Simulation summary

| Crystal | Case | Theory | Remark | Formation energy relative to 0.25 perovskite SrTiO3 + 0.75 perovskite BaTiO3 [meV per formula unit] |
|---|---|---|---|---|
| perovskite-type SrTiO3/BaTiO3 superlattice with (001) interfaces | 1/3 cation-layer stacking, stress-free | HSE06 on r2SCAN+rVV10 geometries | not checked against measurements | 13.6 |